Computed values

- CH3 adsorbed on Ru-precovered (22.3 nm⁻²) Al-terminated RuAl(100), cell cross-section 1.07 nm^2: rev-vdW-DF2 (remark: the surface itself rearranges; the layer rearranges into a lower form than its reference; the layer is metastable) shortest bond from adsorbate C to surface Ru 2.10 Å, shortest bond from adsorbate H to surface Ru 1.94 Å, longest C-H bond length within the adsorbate 1.17 Å
- CH2* on Ru(0001) bearing 3.1 pre-adsorbed N,N′-dimethylacetamidinate (Me-amd) ligands per nm², 1.59 nm² cell, Me-amd: N,N'-dimethylacetamidinate: rev-vdW-DF2 shortest bond from adsorbate C to surface Ru 2.07 Å, shortest bond from adsorbate H to surface Ru 1.87 Å, longest C-H bond length within the adsorbate 1.19 Å